Calculated properties

rubidium strontium lead selenide (Rb₂SrPb₂Se₄) (space group C2/m, No. 12) was studied in DFT-r2SCAN, where its atomic volume equals 35.0 Å^3/atom.
Within MACE-MPA-0 (machine-learned potential), lithium barium calcium phosphide (Li₂BaCaP₂) (space group P3̄m1, No. 164) (remark: without LO-TO splitting) is found to have a highest phonon wavenumber at q = 0 (without LO–TO splitting) of 370 1/cm.
Within OFR2, the Sc-Mo-Fe compound ScMoFe₄ (space group F4̄3m, No. 216) (remark: doubtful) is found to have a net magnetization of 1.04 Bohr magnetons per atom.
Within vdW-DF3-opt2, Ge₄RuP₄ (space group P1, No. 1) (under biaxial strain of +3% in the (001) plane) is found to have an E_strain of 20.17 meV atom⁻¹ and a mean biaxial stress (tension positive) of 5.702 GPa.
Within r2SCAN+SOC, lanthanum nickel germanide (LaNiGe) (space group I4₁md, No. 109) is found to have a calculated band gap of 0.00 eV.
Within DFT-r2SCAN, potassium gold oxide (KAuO₂) (space group C2/m, No. 12) is found to have an electron effective mass m* of 0.90 m₀.
CsRbLi₂Hg₂Te₄ (space group Cmm2, No. 35) was studied in r2SCAN+D3(BJ)-ATM (remark: doubtful: it includes the strain energy of another functional's geometry), where its heat of formation equals -0.88 eV per atom.
Within DFT-r2SCAN, the Hf-Zr-Ru-Sn compound HfZrRu₂Sn₂ (space group P4̄m2, No. 115) is found to have a heat of formation of -0.37 eV per atom.
Within DFT (LDA), AgZr2Al (space group P4/mmm) is found to have a bulk elastic modulus of 122 GPa.
Within DFT-r2SCAN, the V-Mn-Fe-Sn compound VMnFeSn (space group F4̄3m, No. 216) (remark: doubtful: a missing or small moment may come from starting with too little spin, or none) is found to have a calculated band gap of 0.00 eV.
TaWNb2C4 (space group P3m1) was studied in BLYP, where its DOS within ~0.2 eV of EF equals 0.647 states/eV per atom.
Within DFT-HSE06, the Nb-In compound Nb₃In (space group Cmcm, No. 63) (remark: doubtful: it includes the strain energy of another functional's geometry) is found to have an energy per atom referenced to the P4/mmm structure of 14.42 meV atom⁻¹.